Compound; Space group; Functional; Remark; Formation enthalpy [eV per atom]
LiBa2NbO6; Fm-3m; DFT-PBEsol; doubtful: a missing or small moment may come from starting with too little spin, or none; -2.38